First-principles data

With r²SCAN, we obtain for oxygen interstitial defect in amorphous In-Ga-Zn oxide of metal composition In:Ga:Zn = 1:1:2 (at a site where it rests at charge 0 as a peroxide ion, with O bonded to Ga at 2.14 Å, Zn at 2.16 Å, In at 2.22 Å, and O bonded to Ga at 1.91 Å, Zn at 2.10 Å, Zn at 2.11 Å) (remark: a learned potential made the glass; not checked against measurements, and a related check on crystals missed; a single hole may be bound too weakly; one site in one model) a (0/−) defect level below the bottom of the conduction band of 0.50 eV, a (−/2−) defect level below the bottom of the conduction band of 0.82 eV, a (0/−) defect level above the top of the valence band of 0.78 eV and a (−/2−) defect level above the top of the valence band of 0.47 eV. Calculations on the F_O defect in a-In-Ga-Zn-O with a cation ratio of In:Ga:Zn = 3:2:1 (O position, pre-defect bond distances (Å): 1.87 (Ga), 2.04 (Zn), 2.09 (Zn), 2.10 (In)) with HSE (remark: a learned potential made the glass; not checked against measurements; one site in one model) yield a (+/−) defect level below the bottom of the conduction band of -0.98 eV. Calculations on N_O in a-InGaZnO4 (O site, defect-free cell: d(O–Zn) = 1.97 Å, d(O–Ga) = 2.01 Å, d(O–In) = 2.11, 2.54 Å) with DD-PBE0 (remark: a learned potential made the glass; not checked against measurements, and a related check on crystals missed; one site in one model) yield a (+/−) defect level below the bottom of the conduction band of 1.25 eV and a (+/−) defect level above the top of the valence band of 2.18 eV. With HISS, we obtain for N on O's site in amorphous In-Ga-Zn oxide (In:Ga:Zn = 4:1:1) (at an O site originally bonded to In at 2.14 Å, In at 2.18 Å, In at 2.24 Å, In at 2.40 Å) (remark: a learned potential made the glass; not checked against measurements, and a related check on crystals missed; a single hole may be bound too weakly; one site in one model) a (+/0) defect level below the bottom of the conduction band of 1.08 eV, a (0/−) defect level below the bottom of the conduction band of 0.88 eV, a (+/0) defect level above the top of the valence band of 1.90 eV and a (0/−) defect level above the top of the valence band of 2.10 eV. Calculations on oxygen vacancy in 3:1:2 amorphous In-Ga-Zn oxide (In:Ga:Zn cation ratio) (168-atom model no. 3) with DD-PBE0 (remark: a learned potential made the glass; not checked against measurements) yield an E_C − ε(+2/0) with each charge state at its lowest-energy site of 0.00 eV. With r²SCAN, we obtain for N on O's site in amorphous In-Ga-Zn oxide (In:Ga:Zn = 1:3:2) (at an O site originally bonded to Ga at 1.79 Å, Zn at 1.94 Å, Zn at 2.10 Å, In at 2.41 Å) (remark: a learned potential made the glass; not checked against measurements, and a related check on crystals missed; a single hole may be bound too weakly; one site in one model) a (0/−) defect level below the bottom of the conduction band of 0.64 eV and a (0/−) defect level above the top of the valence band of 0.99 eV. Calculations on V_O in a-Ga-Zn-O (Ga:Zn = 1:1) (162-atom model no. 3) with r²SCAN (remark: a learned potential made the glass; not checked against measurements; the RPA puts such levels lower in energy) yield an E_C − ε(+2/0) with each charge state at its lowest-energy site of -0.10 eV. Calculations on S on N's site in free-standing monolayer h-BN with rev-vdW-DF2 (remark: the conduction band edge is a weakly bound state; such values missed their lab check) yield a (+/0) defect level below the bottom of the conduction band of 2.00 eV and a (0/−) defect level below the bottom of the conduction band of 0.46 eV. With HSE06 (relaxed in HSE06), we obtain for an O vacancy in amorphous Ga-Zn oxide (Ga:Zn = 2:1) (168-atom sample no. 5) (remark: a learned potential made the glass; not checked against measurements; the RPA puts such levels lower in energy; corrected for the glass's own relaxation) an E_C − ε(+2/0) with each charge state at its lowest-energy site of 0.29 eV. With DD-PBE0, we obtain for chlorine substituting for oxygen in amorphous indium zinc oxide with In:Zn = 1:3 (O site, d(O–Zn) = 1.97, 1.99, 2.06 Å and d(O–In) = 2.22 Å in the defect-free cell) (remark: a learned potential made the glass; not checked against measurements; one site in one model) a (+/−) defect level below the bottom of the conduction band of -1.19 eV. Calculations on self-trapped holes (a peroxide at charge +2) in amorphous In-Ga-Zn oxide (In:Ga:Zn = 4:2:3) (on atoms within a few Å of an O site at the top of the valence band, originally bonded to Zn at 1.93 Å, Zn at 2.02 Å, In at 2.06 Å) with HSE (remark: a learned potential made the glass; not checked against measurements, and a related check on crystals missed; a single hole may be bound too weakly; one site in one model) yield a (2+/+) defect level below the bottom of the conduction band of 1.30 eV, a (+/0) defect level below the bottom of the conduction band of 1.56 eV, a (2+/+) defect level above the top of the valence band of 0.94 eV and a (+/0) defect level above the top of the valence band of 0.68 eV. Calculations on oxygen interstitial (O_i) in amorphous In-Zn oxide with In:Zn = 5:1 (at a site where it rests at charge 0 as a peroxide ion, with O bonded to Zn at 2.05 Å, In at 2.30 Å, In at 2.37 Å, and O bonded to In at 2.12 Å, In at 2.23 Å, In at 2.39 Å) with HSE06 (relaxed in HSE06) (remark: a learned potential made the glass; not checked against measurements, and a related check on crystals missed; one site in one model; includes a lasting rearrangement of the glass) yield a (0/−) defect level below the bottom of the conduction band of 0.90 eV, a (−/2−) defect level below the bottom of the conduction band of 0.26 eV, a (0/−) defect level above the top of the valence band of 1.07 eV and a (−/2−) defect level above the top of the valence band of 1.71 eV. Calculations on the molecular O2 interstitial defect in amorphous InZnO (In/Zn = 1/2) (mean across sites adjacent to voids) with HISS (remark: a learned potential made the glass; not checked against measurements, and a related check on crystals missed) yield a (0/2−) defect level below the bottom of the conduction band of 1.04 eV, a (0/−) defect level below the bottom of the conduction band of 1.27 eV and a (−/2−) defect level below the bottom of the conduction band of 0.81 eV. Calculations on N_O in a-In2O3 (3-fold O site, pre-defect bonds to In of 2.07/2.08/2.14 Å) with HSE06 (relaxed in HSE06) (remark: a learned potential made the glass; not checked against measurements, and a related check on crystals missed; the RPA puts such levels lower in energy; one site in one model) yield a (+/−) defect level below the bottom of the conduction band of 0.24 eV. With r²SCAN, we obtain for nitrogen substituting for oxygen in amorphous gallium zinc oxide with Ga:Zn = 1:5 (4-fold O site, pre-defect Zn–O distances 1.82/2.05/2.12/2.18 Å) (remark: a learned potential made the glass; not checked against measurements, and a related check on crystals missed; the RPA puts such levels lower in energy; one site in one model) a (+/−) defect level below the bottom of the conduction band of 1.04 eV. With HSE, we obtain for interstitial O in amorphous Ga-Zn oxide (Ga:Zn = 5:1) (at a site where it rests at charge 0 as a peroxide ion, with O bonded to Zn at 2.05 Å, Ga at 2.11 Å, Ga at 2.34 Å, and O bonded to Ga at 1.83 Å) (remark: a learned potential made the glass; not checked against measurements, and a related check on crystals missed; the RPA puts such levels lower in energy; one site in one model) a (0/2−) defect level below the bottom of the conduction band of 1.61 eV. With HSE, we obtain for nitrogen substituting for oxygen in amorphous indium zinc oxide with In:Zn = 2:1 (averaged over sites) (remark: a learned potential made the glass; not checked against measurements, and a related check on crystals missed; a single hole may be bound too weakly) a (+/0) defect level below the bottom of the conduction band of 0.08 eV, a (0/−) defect level below the bottom of the conduction band of 0.36 eV, a (+/0) defect level above the top of the valence band of 1.82 eV and a (0/−) defect level above the top of the valence band of 1.53 eV. With HSE06 (relaxed in HSE06), we obtain for F on O's site in amorphous In-Ga-Zn oxide (In:Ga:Zn = 1:3:6) (at an O site originally bonded to Ga at 1.79 Å, Zn at 1.90 Å, Zn at 2.00 Å) (remark: a learned potential made the glass; not checked against measurements; one site in one model; a lower form of another sort isn't counted) a (+/−) defect level below the bottom of the conduction band of -0.42 eV. With r²SCAN, we obtain for the N_O defect in a-In-Ga-Zn-O with a cation ratio of In:Ga:Zn = 5:1:3 (oxygen position formerly bound to one gallium (1.85 Å) and two zinc atoms (1.94, 1.95 Å)) (remark: a learned potential made the glass; not checked against measurements, and a related check on crystals missed; the RPA puts such levels lower in energy; one site in one model) a (+/−) defect level below the bottom of the conduction band of 0.59 eV. Calculations on oxygen interstitial (O_i) in amorphous In-Zn oxide with In:Zn = 1:1 (peroxide site, bond lengths at q = 0: O(1)–Zn 2.02 Å, O(1)–In 2.24 Å, O(2)–In 2.19 and 2.32 Å) with HSE06 (relaxed in HSE06) (remark: a learned potential made the glass; not checked against measurements, and a related check on crystals missed; one site in one model; includes a lasting rearrangement of the glass) yield a (−/2−) defect level below the bottom of the conduction band of 0.94 eV and a (−/2−) defect level above the top of the valence band of 1.01 eV. Calculations on the N_O defect in a-In-Ga-Zn-O with a cation ratio of In:Ga:Zn = 1:4:1 (3-fold O site, pre-defect bonds to Ga of 1.85/1.91/2.01 Å) with HISS (remark: a learned potential made the glass; not checked against measurements, and a related check on crystals missed; a single hole may be bound too weakly; one site in one model) yield a (+/0) defect level below the bottom of the conduction band of 0.66 eV, a (0/−) defect level below the bottom of the conduction band of 1.24 eV, a (+/0) defect level above the top of the valence band of 2.97 eV and a (0/−) defect level above the top of the valence band of 2.39 eV. With DD-PBE0, we obtain for the N_O defect in a-In-Ga-Zn-O with a cation ratio of In:Ga:Zn = 1:2:1 (O site with Zn–O = 1.99 Å, In–O = 2.16, 2.23 Å and Ga–O = 2.18 Å before defect formation) (remark: a learned potential made the glass; not checked against measurements, and a related check on crystals missed; a single hole may be bound too weakly; one site in one model) a (+/0) defect level below the bottom of the conduction band of 2.57 eV, a (0/−) defect level below the bottom of the conduction band of 1.02 eV, a (+/0) defect level above the top of the valence band of 1.23 eV and a (0/−) defect level above the top of the valence band of 2.78 eV. Calculations on the Cl_O defect in a-In-Ga-Zn-O with a cation ratio of In:Ga:Zn = 3:1:1 (O site originally coordinated by two Ga at 1.85 and 1.95 Å and one In at 2.16 Å) with DD-PBE0 (remark: a learned potential made the glass; not checked against measurements; one site in one model) yield a (+/−) defect level below the bottom of the conduction band of -1.28 eV. Calculations on interstitial H in amorphous In-Ga oxide (In:Ga = 2:1) (180-atom sample no. 7) with r²SCAN (remark: a learned potential made the glass; not checked against measurements; the RPA puts such levels lower in energy) yield a charge transition level ε(+1/-1) below the CBM using the lowest-energy site of each charge state (-1 state restricted to the hydride) of -1.34 eV and an E_C − ε(+1/-1) with each charge state at its lowest-energy site of -1.12 eV. Calculations on the F_O defect in a-In-Ga-Zn-O with a cation ratio of In:Ga:Zn = 2:3:1 (O site originally coordinated by two Ga at 1.87 and 1.93 Å and one In at 2.18 Å) with HISS (remark: a learned potential made the glass; not checked against measurements; one site in one model) yield a (+/−) defect level below the bottom of the conduction band of -1.05 eV. With DD-PBE0, we obtain for the Cl_O defect in a-In-Ga-Zn-O with a cation ratio of In:Ga:Zn = 2:2:1 (O site, pre-defect nearest-neighbor distances 2.12 Å (In), 2.13 Å (Zn), 2.19 Å (In), 2.25 Å (In)) (remark: a learned potential made the glass; not checked against measurements; one site in one model; includes a lasting rearrangement of the glass) a (+/−) defect level below the bottom of the conduction band of -0.68 eV. Calculations on interstitial O in amorphous In-Ga oxide (In:Ga = 1:2) (at a site where it rests at charge 0 as a peroxide ion, with O bonded to Ga at 1.83 Å, In at 2.26 Å, and O bonded to In at 2.14 Å, In at 2.45 Å) with DD-PBE0 (remark: a learned potential made the glass; not checked against measurements, and a related check on crystals missed; one site in one model; includes a lasting rearrangement of the glass) yield a (0/2−) defect level below the bottom of the conduction band of 1.62 eV and a (0/2−) defect level above the top of the valence band of 2.23 eV. With HSE06 (relaxed in HSE06), we obtain for fluorine substituting for oxygen in amorphous indium gallium oxide with In:Ga = 1:1 (O site originally coordinated by two Ga at 1.84 and 1.85 Å and one In at 2.18 Å) (remark: a learned potential made the glass; not checked against measurements; one site in one model) a (+/−) defect level below the bottom of the conduction band of -0.87 eV. Calculations on hydrogen interstitial defect in amorphous In-Ga-Zn oxide of metal composition In:Ga:Zn = 5:1:6 (averaged over sites) with HSE (remark: a learned potential made the glass; not checked against measurements; the RPA puts such levels lower in energy; some of its traps are shallow in r2SCAN, and may ionise in a larger cell) yield a (+/−) defect level below the bottom of the conduction band of -0.81 eV and a (+1/-1) charge transition level below the conduction band minimum, after any downhill hop in each charge state of -0.80 eV. With DD-PBE0, we obtain for the N_O defect in a-In-Ga-Zn-O with a cation ratio of In:Ga:Zn = 10:1:1 (3-fold O site, pre-defect bonds to In of 2.07/2.10/2.16 Å) (remark: a learned potential made the glass; not checked against measurements, and a related check on crystals missed; a single hole may be bound too weakly; one site in one model) a (+/0) defect level below the bottom of the conduction band of 1.06 eV, a (0/−) defect level below the bottom of the conduction band of -0.12 eV, a (+/0) defect level above the top of the valence band of 1.73 eV and a (0/−) defect level above the top of the valence band of 2.92 eV. With HSE, we obtain for interstitial O in amorphous In-Ga oxide (In:Ga = 1:5) (at a site where it rests at charge 0 as a peroxide ion, with O bonded to Ga at 1.94 Å, Ga at 1.95 Å, and O bonded to Ga at 1.94 Å) (remark: a learned potential made the glass; not checked against measurements, and a related check on crystals missed; a single hole may be bound too weakly; one site in one model; includes a lasting rearrangement of the glass) a (−/2−) defect level below the bottom of the conduction band of 1.75 eV and a (−/2−) defect level above the top of the valence band of 1.04 eV.